Calculated properties

r2SCAN+rVV10 predicts that the etch step F2(g) → 2 F (each on 1 Si), with the surface's N-Si and N-Si and N-Si parted (F2 breaking its F-F bond) on clean β-Si3N4(10-10) surface (simulation box with 1.32 nm² in-plane area) (remark: not checked against measurements; no saddle was found) has an activation barrier (from the start of the path) of 0.00 eV.
rev-vdW-DF2//r2SCAN+rVV10 predicts that the reaction ZnEt* → Zn* + Et* (further dissociation; following ZnEt2 → ZnEt* + Et*; the grafted Zn is bonded to three Rh of the surface) on clean (111) surface of Rh (slab model with a 0.99 nm² lateral cell) (remark: not checked against measurements; its electronic state is in doubt; r2SCAN+rVV10's magnetism here may be an artefact) has an activation barrier of 0.37 eV and a reverse barrier of 0.25 eV.
rev-vdW-DF2//r2SCAN+rVV10 predicts that the ligand transfer F* + Sn(acac)2 → acac* + SnF(acac), which hands acac to a top Al atom (originally bonded to 2 O and 2 F) on fluorinated α-Al2O3(0001) with 10.2 F/nm² (periodic surface cell, 1.37 nm² in area) (remark: r2SCAN+rVV10 missed its lab check on barriers; a lower path may exist; the saddle covers only part of the step; the saddle may be that of another motion; the starting site has a lower form) has an activation barrier (from the adsorbed state) of 0.14 eV, a transition-state energy (relative to the separated reactants) of -0.23 eV and a reverse barrier (from the adsorbed products) of 1.82 eV.
r2SCAN+rVV10 gives the etch step *InF + F2(g) → *InF-F + F (on 1 P), where F is shared with In (F2 splitting its F-F bond; once the site has reacted with 1 F2) on (110)-oriented InP with a clean surface (periodic surface cell, 1.47 nm² in area) (remark: not checked against measurements; a barrierless path may exist; a higher saddle may lie on the way; a lower path may exist; the saddle covers only a later part of the step) an activation barrier (from the start of the path) of 0.11 eV and a transition-state energy (relative to the separated reactants) of -5.90 eV.
HSE06-D3(BJ)//r2SCAN+rVV10 with a CCSD(T) cluster correction predicts that the etch step (*O)2SiCl2 + HCl(g) + H2O(g) → (*O)SiCl3 + *OH + H2O(g) (HCl breaking the Si-O back bond, with H2O as the proton's relay) on α-quartz SiO2(0001) with a silanol number of 9.7 OH/nm² (all geminal) (simulation box with 1.44 nm² in-plane area) (remark: r2SCAN+rVV10 missed its lab check on barriers; a lower path may exist; a proton is already shared or passed in the adsorbed state) has an activation barrier (from the adsorbed state) of 2.24 eV.
r2SCAN+rVV10 gives the reaction ZnEt* → Zn* + Et* (further dissociation; following ZnEt2 → ZnEt* + Et*; the grafted Zn is bonded to three Pt of the surface) on clean (111) surface of Pt (slab model with a 1.07 nm² lateral cell) (remark: not checked against measurements; its electronic state is in doubt) an activation barrier of 0.63 eV and a reverse barrier of 0.72 eV.
HSE06-D3(BJ)//r2SCAN+rVV10 predicts that the reaction O-InCl2* + H2O → O-InCl(OH)* + HCl (co-reactant's ligand exchange; following O-H* + InCl3 → O-InCl2* + HCl; the grafted In is bonded to one O and two OH of the surface) on hydroxylated β-Ga2O3(010), with 5.8 terminal OH and 5.8 bridging OH per nm² (1.37 nm² cell) (remark: r2SCAN+rVV10 missed its lab check on barriers; the barrier may be largely the molecule's release from another site) has an activation barrier (from the adsorbed state) of 1.18 eV, a transition-state energy (relative to the separated reactants) of 0.40 eV, a reverse barrier (from the adsorbed products) of 0.23 eV and an overall barrier (largest rise from any state to a later one, desorption included) of 1.30 eV.
ωB97M-V//r2SCAN+rVV10 with a CCSD(T) cluster correction gives the reaction Ge-H* + ZnEt2 → Ge-Et* + ZnHEt (ligand's swap with surface hydrogen) on Ge(100)-(2×1), with one H on each dimer atom (1.28 nm² cell) (remark: not checked against measurements) an activation barrier (from the adsorbed state) of 1.66 eV, a transition-state energy (relative to the separated reactants) of 1.04 eV, a reverse barrier (from the adsorbed products) of 1.75 eV and an overall barrier (largest rise from any state to a later one, desorption included) of 1.66 eV.
r2SCAN+rVV10 predicts that the etch step (*Si)2(*SiH)Si• + CCl4(g) → (*Si)2(*SiH)SiCl + CCl3(g) (the dangling bond taking Cl from CCl4) on H-Si(100) surface (2×1, 1 H on each dimer atom) (simulation box with 1.18 nm² in-plane area) (remark: this method missed its lab check on barriers; no saddle was found; semilocal DFT tends to lower or remove radicals' barriers; the barrier from the intact adsorbed state is unknown) has an activation barrier (from the start of the path) of 0.00 eV and an overall barrier (largest rise from any state to a later one, desorption included) of 0.21 eV.
RPBE//r2SCAN+rVV10 gives the reaction AlHMe2 → AlMe2* + H* (dissociative adsorption) on bare Al(111) (1.10 nm² cell) (remark: r2SCAN+rVV10 missed its lab check on barriers) an activation barrier (from the adsorbed state) of 0.65 eV, a transition-state energy (relative to the separated reactants) of 0.14 eV and a reverse barrier of 0.05 eV.
RPBE//r2SCAN+rVV10 predicts that the reaction Ga(CH3)3(g) + NH2* → NH(Ga(CH3)2)* + CH4(g) (exchange with a surface group; the two bonds swap partners) at a surface Ga atom on otherwise bare GaN(10-10) (neighbouring N atom carrying H, lateral cell area 1.32 nm²) (remark: not checked against measurements; a higher saddle may lie on the way; the saddle covers only a later part of the step) has an activation barrier (from the start of the path) of 1.52 eV and a transition-state energy (relative to the separated reactants) of 0.05 eV.
RPBE//r2SCAN+rVV10 gives the reaction BH3 → BH2* + H* (dissociative adsorption) on bare Co(0001) (0.84 nm² cell) (remark: r2SCAN+rVV10 missed its lab check on barriers) an activation barrier (from the adsorbed state) of 0.25 eV, a transition-state energy (relative to the separated reactants) of -1.38 eV and a reverse barrier of 0.19 eV.
RPBE//r2SCAN+rVV10 gives the ligand transfer F* + CCl4 → Cl* + CFCl3, which hands Cl to a top Zr atom (originally bonded to 6 F) on β-ZrF4(-111) surface (periodic surface cell, 1.80 nm² in area) (remark: r2SCAN+rVV10 missed its lab check on barriers; a lower path may exist; the saddle may be that of another motion) an activation barrier (from the adsorbed state) of 1.16 eV, a transition-state energy (relative to the separated reactants) of 1.61 eV, a reverse barrier (from the adsorbed products) of 1.17 eV and an overall barrier (largest rise from any state to a later one, desorption included) of 1.61 eV.
rev-vdW-DF2//r2SCAN+rVV10 gives the reaction OH* + EtOH → OEt* + H2O (surface group's replacement) on wurtzite-phase ZnO(0001) ALD starting surface with 5.6 bridging hydroxyls (OH) per nm² (slab model with a 1.08 nm² lateral cell) (remark: not checked against measurements; a barrierless path may exist; a higher saddle may lie on the way; a lower path may exist; the polar slab has an unscreened field; the product isn't quite the equation's; the saddle covers only a later part of the step) an activation barrier (from the start of the path) of 0.08 eV, a transition-state energy (relative to the separated reactants) of -1.07 eV and an overall barrier (largest rise from any state to a later one, desorption included) of 1.04 eV.
HSE06-D3(BJ)//r2SCAN+rVV10 predicts that the ligand transfer F* + Zn(C2H5)2 → C2H5* + ZnF(C2H5), which hands C2H5 to a top Al atom (originally bonded to 4 F and 2 O) on non-crystalline AlOF (periodic surface cell, 1.39 nm² in area) (remark: r2SCAN+rVV10 missed its lab check on barriers; one site of one small amorphous model; the starting site has a lower form) has an activation barrier (from the adsorbed state) of 0.87 eV, a transition-state energy (relative to the separated reactants) of 0.13 eV and a reverse barrier (from the adsorbed products) of 0.26 eV.
HSE06-D3(BJ)//r2SCAN+rVV10 predicts that the reaction TiCl4 → TiCl3* + Cl* (dissociative adsorption) on AlN(10-10) surface without adsorbates (slab model with a 0.93 nm² lateral cell) (remark: r2SCAN+rVV10 missed its lab check on barriers; other bonds change too; the saddle covers only part of the step) has an activation barrier (from the start of the path) of 1.37 eV, a transition-state energy (relative to the separated reactants) of -3.85 eV and a reverse barrier of 0.79 eV.
RPBE//r2SCAN+rVV10 predicts that the etch step CH2F2(g) → CH2F (on 1 Hf and 1 O) + F (on 2 Hf), with the surface's Hf-O parted (CH2F2 breaking its C-F bond) on clean monoclinic HfO2(001) surface (periodic surface cell, 1.06 nm² in area) (remark: not checked against measurements; the surface is metastable, as it has a lower form) has an activation barrier (from the adsorbed state) of 1.16 eV, a transition-state energy (relative to the separated reactants) of 1.17 eV and a reverse barrier of 3.34 eV.
HSE06-D3(BJ)//r2SCAN+rVV10 predicts that the reaction As(CH3)3(g) → As(CH3)2* + CH3* (dissociative adsorption) at the two atoms of one dimer (bare As and bare As) on clean GaAs(001)-c(4×4)β (the dimer is the middle one of its block, 1.28 nm² cell) (remark: r2SCAN+rVV10 missed its lab check on barriers; the saddle covers only part of the step; the saddle may be that of another motion) has an activation barrier (from the adsorbed state) of 2.84 eV and a transition-state energy (relative to the separated reactants) of 2.04 eV.
RPBE//r2SCAN+rVV10 predicts that the etch step (*NH)2(*O)Si(OH) + HF(g) + H2O(g) → (*NH)2SiF(OH) + *OH + H2O(g) (HF breaking the Si-O back bond, with H2O as the proton's relay) on amorphous Si2N2O with 1.7 NH2, 3.4 OH and 3.4 NH per nm² (at the Si that starts bonded to O at 1.62, O at 1.66, N at 1.70 and N at 1.73 Å, whose 1.66 Å bond breaks, 1.18 nm² cell) (remark: r2SCAN+rVV10 missed its lab check on barriers; a lower path may exist; its edge-sharing tetrahedra may be unusually reactive; one patch of a glass that a learned potential made; one site of one small amorphous model; the surface is metastable, as it has a lower form) has an activation barrier (from the adsorbed state) of 2.85 eV, a transition-state energy (relative to the separated reactants) of 2.04 eV and a reverse barrier (from the adsorbed products) of 2.68 eV.
r2SCAN+rVV10 gives the reaction In-O + NH3 → In-NH2 + H-O of one molecule with one In-O bond in amorphous In2O3 (at one 2.21 Å bond picked for a low transition state, with the attacked In bonded to 5 O, and the leaving O to 4 In at angles of 86°, 94° and 146° to the bond) (remark: barely checked against measurements; a learned potential made the glass; other bonds change too; probably about 0.2 eV too low, to judge by coupled cluster on molecules; the search is unsure in glasses with a metal) an activation barrier (from the molecule's lowest state beside the bond) of 0.31 eV.
HSE06-D3(BJ)//r2SCAN+rVV10 with a ωB97M-V cluster correction gives the etch step H2O2(g) → H2O (near the surface, with no covalent bond to it) + O (on the site's neighbour Si and a further Ge), with the surface's Si-Ge parted (the first reaction of H2O2 near the Si-Si back bond of (*Ge)(*GeH)(*Si)SiH) on dimerized Si0.5Ge0.5(100)-(2×1) with all dimer atoms singly capped by hydrogen (near the site: one Si that starts bonded to Si at 2.36, Si at 2.36, Si at 2.39 and Ge at 2.41 Å, 1.22 nm² cell) (remark: r2SCAN+rVV10 missed its lab check on barriers; another bond may react more easily; one random arrangement of the alloy) an activation barrier (from the adsorbed state) of 1.33 eV, a transition-state energy (relative to the separated reactants) of 1.05 eV, a reverse barrier of 5.31 eV and an overall barrier (largest rise from any state to a later one) of 1.33 eV.
RPBE//r2SCAN+rVV10 predicts that the reaction B(C2H5)3(g) + NH2* → NH(B(C2H5)2)* + C2H6(g) (exchange with a surface group; the two bonds swap partners) at a surface In atom on H-passivated InN(0001), except at the reaction site (H-covered to 0.75 monolayer, next to an H-covered In, 1.30 nm² periodic surface cell) (remark: not checked against measurements; the surface rearranged as it relaxed) has an activation barrier (from an intermediate) of 1.36 eV, a transition-state energy (relative to the separated reactants) of 0.81 eV and a reverse barrier (from the adsorbed products) of 1.10 eV.
r2SCAN+rVV10 gives the reaction H(g) + CH3* → CH2* + H2(g) (abstraction by a radical) at a surface Si atom on otherwise H-covered 2×1 surface of 3C-SiC(001) (neighbouring Si atom carrying H, lateral cell area 1.52 nm²) (remark: this method missed its lab check on barriers; a lower path may exist; the surface has already gained unpaired spins) an activation barrier (from the adsorbed state) of 0.82 eV.
rev-vdW-DF2//r2SCAN+rVV10 gives the reaction F* + H* → HF(g) (recombinative desorption) at the two atoms of one dimer (Ge-F and Sn-H) on otherwise clean Ge(001)-2×1 (2.56 nm² cell) (remark: r2SCAN+rVV10 missed its lab check on barriers) an activation barrier of 1.40 eV and a reverse barrier (from the adsorbed products) of 0.68 eV.
rev-vdW-DF2 on r2SCAN+rVV10 geometries gives the reaction Zn-O + H2 → Zn-H + H-O of one molecule with one Zn-O bond in non-crystalline ZnSnO3 (at one 2.07 Å bond chosen for a low-energy saddle point, where the Zn under attack has 4 O neighbours and the leaving O has 3 Zn and 1 Sn, its other bonds lying at 97°, 111° and 125° to this one) (remark: barely checked against measurements; a learned potential made the glass; other bonds change too; probably about 0.2 eV too low, to judge by coupled cluster on molecules; the search is unsure in glasses with a metal; reducing the cations instead may be far more favourable) an activation barrier (from the molecule's lowest state beside the bond) of 0.31 eV.
rev-vdW-DF2 on r2SCAN+rVV10 geometries predicts that the reaction B-O + HCl → B-Cl + H-O of one molecule with one B-O bond in borosilicate glass with four B to 15 Si (modelled as Si30B8O72) (at the bond with the lowest transition state found) (remark: barely checked against measurements; the glass is a bond-switching model; probably about 0.2 eV too low, to judge by coupled cluster on molecules; the attacked bond doesn't fully break) has an activation barrier (from the molecule's lowest state beside the bond) of 0.90 eV.
RPBE//r2SCAN+rVV10 gives the reaction Hf(NMe2)3* → Hf(NMe2)2* + NMe2* (further dissociation; following Hf(NMe2)4 → Hf(NMe2)3* + NMe2*; the grafted Hf is bonded to one N of the surface) on bare cubic TaN(100), distorted (1.54 nm² cell) (remark: not checked against measurements; its electronic state is in doubt; the ideal slab's distortion is peculiar to this cell) an activation barrier of 1.12 eV and a reverse barrier of 0.34 eV.